rutile tin(IV) oxide, nitrogen incorporated on the oxygen sublattice complexed with zinc incorporated on the tin sublattice, charge 0, spin 1/2, about C1 symmetry, nucleus: N with 1 O at 1.34 Å and 2 Sn at 2.16 to 2.17 Å, part of the defect and with the most spin
functional: hybrid DFT (HSE06)
smallest-magnitude principal value of the ¹⁴N hyperfine tensor: -0.27 MHz
intermediate-magnitude principal value of the ¹⁴N hyperfine tensor: -3.70 MHz
principal ¹⁴N hyperfine coupling constant of largest magnitude: 105 MHz
core-polarization correction to the ¹⁴N Fermi-contact hyperfine coupling: -36.5 MHz